MgTi4O8 in #216, (100) surface / r²SCAN / work function 3.20 eV
Zr3ZnS in #63, (130) surface / r²SCAN / work function 3.89 eV
Ca2AuSi2 in #71, (011) surface / r²SCAN / work function 3.11 eV
FeCo2B in #62, (021) surface / r²SCAN / work function 4.61 eV
Y4Ni2Zn3 in #65, (081) surface, NSP calculation / r²SCAN / work function 3.48 eV
spinel LiTi2O4 in #227, (310) surface / r²SCAN / work function 3.34 eV
Co2FeSi in #225, (331) surface / r²SCAN / work function 4.37 eV
full-Heusler Co2FeSn, (331) surface / r²SCAN / work function 4.29 eV